Computed values

HSE06 hybrid DFT predicts that Al4SnAs2Se (I-42m) has a mass density of 3.805 g/cc, a mean NN distance of 2.507 Å, a cell parameter a of 5.819 Å, a lattice constant c of 11.74 Å and a mean nearest-neighbour (NN) distance of aluminum for a coordination number of 4 of 2.528 Å.
HSE06 hybrid DFT gives Cd$_3$Zn$_2$S$_4$Se (R3m, #160) a calculated min. direct gap of 1.733 eV.
HISS gives V3PdCu (Fmm2) a volume of 13.0 Å^3/atom.
HSE06 hybrid DFT predicts that Ag2O3 (Fdd2) (+3% uniaxial strain along [001], other dimensions held) has a calculated min. direct gap of 2.119 eV, a strain-induced change in total energy of 2.499 meV atom⁻¹ and a stress along the uniaxial loading direction (positive for tension) of 2.032 GPa.
r2SCAN+rVV10 gives Ti$_2$WNi (P4/mmm, #123) a density of electronic states g(E) within roughly 0.2 eV on either side of the Fermi level of 0.848 states/eV per atom and a mean Fermi velocity ⟨v$_F$⟩ of 3.558 10⁵ m/s.
vdW-DF2 gives θ-TaN (P-6m2) a density of electronic states g(E) within roughly 0.4 eV on either side of the Fermi level of 0.059 states/eV per atom.
GGA-PBEsol gives TaVTi4Ga2 (I4/mmm) a magnetic moment per atom of 0.17 μB per atom.
r2SCAN meta-GGA predicts that TiNbIn (I4mm) has an enthalpy of formation of -0.09 eV/atom.
r2SCAN meta-GGA predicts that Ba$_2$Pd$_3$Ga (Pmm2, #25) has a mass density of 6.957 g/cc, a mean NN distance of 2.792 Å, a cell parameter a of 4.397 Å, a cell length b of 4.553 Å, a lattice constant c of 7.913 Å and an average distance from the Pd site to its 3 nearest neighbors of 2.632 Å.
GGA-PBEsol predicts that Co2Fe (C2/c) (remark: without LO-TO splitting) has a top zone-centre optical mode of 309 1/cm.
DFT-LDA gives Sr$_3$AlO (Pm-3m, #221) a bulk modulus B$_0$ of 48 GPa.
r2SCAN meta-GGA gives fluorite-type AuIn$_2$ (+1.5% uniaxial strain along [110], other dimensions held) a softest optical mode frequency at q = 0 (negative if unstable) of 109.3 1/cm.